{"compound": "Fr2NiCrS4", "space_group": "P-1, triclinic", "method": "r2SCAN+rVV10", "magnitude of the Ni spin magnetic moment with spin-orbit coupling [μB]": 1.02}
{"compound": "NaUBr5", "space_group": "C2/c, monoclinic", "method": "r2SCAN+U", "magnitude of the U spin magnetic moment with spin-orbit coupling [μB]": 1.85}
{"compound": "Hf3ZrZn8", "space_group": "P3m1, trigonal", "method": "r2SCAN meta-GGA", "magnitude of the Hf spin magnetic moment with spin-orbit coupling [μB]": 0.62, "magnitude of the Zr spin magnetic moment with spin-orbit coupling [μB]": 0.76, "total spin magnetic moment with spin-orbit coupling [μB per formula unit]": 4.45}
{"compound": "KAm2F8", "space_group": "C2/m, monoclinic", "method": "r2SCAN meta-GGA", "magnitude of the Am spin magnetic moment with spin-orbit coupling [μB]": 4.82, "total spin magnetic moment with spin-orbit coupling [μB per formula unit]": 10.64}
{"compound": "Tl3Sr2USe6", "space_group": "C2/m, monoclinic", "method": "r2SCAN+rVV10", "magnitude of the U spin magnetic moment with spin-orbit coupling [μB]": 1.24}
{"compound": "Na2ScPaS4", "space_group": "P2/m, monoclinic", "method": "r2SCAN meta-GGA", "magnitude of the Sc spin magnetic moment with spin-orbit coupling [μB]": 0.22, "magnitude of the Pa spin magnetic moment with spin-orbit coupling [μB]": 0.95}
{"compound": "Sr2UMoO6", "space_group": "P21/c, monoclinic", "method": "r2SCAN+U", "magnitude of the U spin magnetic moment with spin-orbit coupling [μB]": 0.91, "magnitude of the Mo spin magnetic moment with spin-orbit coupling [μB]": 1.71, "total spin magnetic moment with spin-orbit coupling [μB per formula unit]": 3.94}
{"compound": "TiCoPtCu", "space_group": "Pmmm, orthorhombic", "method": "r2SCAN meta-GGA", "magnitude of the Ti spin magnetic moment with spin-orbit coupling [μB]": 0.18, "magnitude of the Co spin magnetic moment with spin-orbit coupling [μB]": 1.01}
{"compound": "Laves phase U2Fe3Ge", "space_group": "P63/mmc", "method": "r2SCAN meta-GGA", "magnitude of the U spin magnetic moment with spin-orbit coupling [μB]": 1.62, "magnitude of the Fe spin magnetic moment with spin-orbit coupling [μB]": 2.28, "total spin magnetic moment with spin-orbit coupling [μB per formula unit]": 2.13}
{"compound": "Tl3UTe4", "space_group": "P2/c, monoclinic", "method": "r2SCAN+rVV10", "magnitude of the U spin magnetic moment with spin-orbit coupling [μB]": 1.65}
{"compound": "Ra2YPtO6", "space_group": "Fm-3m, cubic", "method": "r2SCAN meta-GGA", "magnitude of the Pt spin magnetic moment with spin-orbit coupling [μB]": 0.19, "total spin magnetic moment with spin-orbit coupling [μB per formula unit]": 0.56}
{"compound": "Co3TeI7", "space_group": "P1, triclinic", "method": "r2SCAN+U+rVV10", "magnitude of the Co spin magnetic moment with spin-orbit coupling [μB]": 2.51}